Ba5SrTe2Se4 (C2/m) / LDA (remark: doubtful) / average electron effective mass 0.39 m_0
Cd3Zn2SeSTe3 (Cm) / TM / average electron effective mass 0.09 m_0
Hg2Zn3S4Se (R3m) / r²SCAN / average electron effective mass 0.11 m_0
YSeF (P-6m2) / r²SCAN / average electron effective mass 0.33 m_0
LaYCu2O4 (P-3m1) / r²SCAN / average electron effective mass 0.86 m_0
Ca6SiGeO2 (Imm2) / SCAN (remark: doubtful: the gap is so narrow that the bands may be inverted) / average electron effective mass 0.07 m_0
CuScCl4 (I-4) / r2SCAN+D3(BJ)+SOC / average electron effective mass 2.34 m_0
ZrCoAs (F-43m) / r²SCAN / average electron effective mass 2.23 m_0
SnHfO3 (P21/m) / MN15-L / average electron effective mass 0.93 m_0
SrY2Se4 (Fd-3m) / r²SCAN / average electron effective mass 0.52 m_0
YBr2Cl (P1) / r²SCAN (remark: doubtful) / average electron effective mass 1.82 m_0
NaZn2AlSe3S (Cm) / LDA / average electron effective mass 0.16 m_0